First-principles data

When RbCdIrBr₄Cl₂ (C2) (+2.4% (100) biaxial strain) is calculated with r²SCAN, the longest Rb–neighbour distance in the first coordination sphere is 3.640 Å and the out-of-plane strain normal to (100) is -2.324 %.
We ran r²SCAN on CsRb₂InBr₄ (P2/m) (+2.4% strain applied along the [010] axis) and found that its longest Rb–neighbour distance in the first coordination sphere is 3.538 Å and its mean transverse strain ε_trans is -0.908 %.
When CsRbTe₂ (Pmc2₁) (-1% (001) biaxial strain) is calculated with HSE, the longest Rb–neighbour distance in the first coordination sphere is 4.247 Å.
We ran r²SCAN on RbSc2Cl7 (Cmmm) and found that its longest Rb–neighbour distance in the first coordination sphere is 3.466 Å.